First-principles data

[r2SCAN] iodine pentoxide in Pc: volumetric mass density = 4.86 g/cc, decomposition energy ΔE_d (compound minus competing phases) = 15 meV atom⁻¹, cohesive energy (E_coh) = 2.59 eV per atom; vs measured: I2O5 (P21/c): density 4.98 g/cm³ (298 K)
[r2SCAN] SrYb4O5 in R-3m: volumetric mass density = 10.05 g/cc, decomposition energy ΔE_d (compound minus competing phases) = 15 meV atom⁻¹, cohesive energy (E_coh) = 5.53 eV per atom
[r2SCAN] rubidium niobate in I4/m: volumetric mass density = 2.80 g/cc, decomposition energy ΔE_d (compound minus competing phases) = 190 meV atom⁻¹, cohesive energy (E_coh) = 5.68 eV per atom
[r²SCAN+rVV10] La4Pb3 in I-43d: volumetric mass density = 8.14 g/cc, cohesive energy (E_coh) = 4.59 eV per atom, total DOS at the Fermi energy = 0.053 per eV per atom
[r2SCAN] CuPt-ordered InGaP2 in R3m: volumetric mass density = 4.45 g/cc, decomposition energy ΔE_d (compound minus competing phases) = 42 meV atom⁻¹, cohesive energy (E_coh) = 3.41 eV per atom
[r²SCAN+rVV10] CsRuP in P4/nmm: volumetric mass density = 4.51 g/cc, decomposition energy ΔE_d (compound minus competing phases) = -44 meV atom⁻¹, cohesive energy (E_coh) = 4.32 eV per atom, total DOS at the Fermi energy = 0.61 per eV per atom
[r²SCAN+rVV10] Ar2P2S5 in I-4: volumetric mass density = 1.93 g/cc, cohesive energy (E_coh) = 2.67 eV per atom
[r2SCAN] Ba3Cu2S2F4 in Cmmm: volumetric mass density = 4.70 g/cc, decomposition energy ΔE_d (compound minus competing phases) = 15 meV atom⁻¹, cohesive energy (E_coh) = 4.91 eV per atom
[r2SCAN] MoRuB in P-62m: volumetric mass density = 9.88 g/cc, decomposition energy ΔE_d (compound minus competing phases) = 165 meV atom⁻¹, cohesive energy (E_coh) = 6.22 eV per atom, total DOS at the Fermi energy = 0.70 per eV per atom
[r2SCAN] barium magnesium orthosilicate in P63: volumetric mass density = 4.00 g/cc, decomposition energy ΔE_d (compound minus competing phases) = 22 meV atom⁻¹, cohesive energy (E_coh) = 5.99 eV per atom
[r²SCAN+rVV10] Cs2AuScBr6 in I4/mmm, no spin: volumetric mass density = 4.92 g/cc, cohesive energy (E_coh) = 3.46 eV per atom
[r²SCAN+rVV10] Cs4IO(IO3)3 in P1: volumetric mass density = 5.07 g/cc, decomposition energy ΔE_d (compound minus competing phases) = 63 meV atom⁻¹, cohesive energy (E_coh) = 3.16 eV per atom
[PBE] LiIrSi in I4mm: volumetric mass density = 10.11 g/cc, decomposition energy ΔE_d (compound minus competing phases) = 61 meV atom⁻¹, cohesive energy (E_coh) = 5.03 eV per atom, total DOS at the Fermi energy = 0.20 per eV per atom
[r2SCAN] LiMn2SbTe in P4mm: volumetric mass density = 4.76 g/cc, decomposition energy ΔE_d (compound minus competing phases) = 42 meV atom⁻¹, cohesive energy (E_coh) = 3.10 eV per atom
[r2SCAN] NaNi3O6 in C2/m: volumetric mass density = 4.27 g/cc, decomposition energy ΔE_d (compound minus competing phases) = -14 meV atom⁻¹, cohesive energy (E_coh) = 4.39 eV per atom
[r²SCAN+D4] tungsten trioxide in P212121: volumetric mass density = 8.21 g/cc, decomposition energy ΔE_d (compound minus competing phases) = 64 meV atom⁻¹; vs measured: WO3 (P21/c): density 7.16 g/cm³ (crystalline, approximate)